DFT results

When Ga2Au in C2/c (using the AuSn2 cell parameters) is calculated with PBEsol (remark: doubtful), the mean distance from the Ga site to its 5 nearest neighbours is 2.778 Å.